Simulation summary

rMS-RPBEl predicts that NbZr2Hf2S10 (space group #156) has a N(E) within ~0.4 eV of EF of 0.206 states/eV per atom.
r²SCAN+rVV10 gives Ni at the Cu position in infinite-layer CuCaO2 (1/8 substitution) (remark: doubtful: the cells may be in different spin or electronic states, so their differences needn't come from the stated change) a N(E) within ~0.4 eV of EF of 0.161 states/eV per atom.
PBEsol predicts that Sc4CSe2S (space group #65) has a N(E) within ~0.4 eV of EF of 0.350 states/eV per atom, a polycrystalline shear modulus in the Voigt-Reuss-Hill approximation of 67.76 GPa, a Hill-averaged Young's modulus of 167.1 GPa, a highest Gamma-point phonon wavenumber of the calculated cell of 459.0 1/cm, a Sc4CSe3–Sc4CS3 mixing energy (Cmmm endmembers as reference) of 62.33 meV/atom and a Poisson's ratio (Hill) of 0.233.
r²SCAN+SOC gives a neutral Ta-on-Ge antisite defect (site 1 of 4) in VTa9Ge6 (space group #38) (calculated in a cell of 32 atoms) a N(E) within ~0.4 eV of EF of 0.539 states/eV per atom.
MS-B86bl predicts that Ta3RuSe8 (space group Cm) has a N(E) within ~0.4 eV of EF of 0.423 states/eV per atom.
r²SCAN gives neutral interstitial Sb in NiPd3Sb8 (space group #148) (calculated in a cell of 24 atoms) a N(E) within ~0.4 eV of EF of 0.376 states/eV per atom.
r²SCAN gives SnAu3Ag5 (space group #44) a N(E) within ~0.4 eV of EF of 0.258 states/eV per atom and an Ag8Sn–Au8Sn mixing energy (I4/mmm endmembers as reference) of -56.86 meV/atom.
rVV10 gives NbTe5 (space group #63) a N(E) within ~0.4 eV of EF of 0.545 states/eV per atom, a polycrystalline shear modulus in the Voigt-Reuss-Hill approximation of 9.82 GPa, a Hill-averaged Young's modulus of 25.91 GPa and a Poisson's ratio (Hill) of 0.319.
r²SCAN+SOC predicts that GaHf3C2 (space group #194) has a N(E) within ~0.4 eV of EF of 0.218 states/eV per atom.
r²SCAN predicts that a neutral vacancy on the Hf sublattice in HfN (hafnium nitride) (space group #194) (calculated in a cell of 36 atoms) has a N(E) within ~0.4 eV of EF of 0.231 states/eV per atom.
r²SCAN predicts that neutral interstitial O in Ta2ZrK3O9 (space group #164) (calculated in a cell of 45 atoms) has a N(E) within ~0.4 eV of EF of 0.455 states/eV per atom.
HSE12s predicts that Mo6NbTa5 (space group #71) has a N(E) within ~0.4 eV of EF of 0.672 states/eV per atom.
HSE06 gives Pd at the Rh position in Rh4Mg8Ca (space group #139) (6.25% Pd-doped) (remark: doubtful: the average over energy may be far from the value at the Fermi level itself, and can even change the other way) a N(E) within ~0.4 eV of EF of 0.325 states/eV per atom.
r²SCAN+SOC gives O at the N position (next to 2 Hf and 4 Nb) in Nb4HfN5 (space group #87) (1/20 substitution) a N(E) within ~0.4 eV of EF of 0.312 states/eV per atom.
HISS predicts that NbSe2 (niobium diselenide) (space group #194) has a N(E) within ~0.4 eV of EF of 0.504 states/eV per atom.
r²SCAN gives BiSb5Te8 (space group #71) a N(E) within ~0.4 eV of EF of 0.363 states/eV per atom and a Bi3Te4–Sb3Te4 mixing energy (Cmmm endmembers as reference) of -4.783 meV/atom.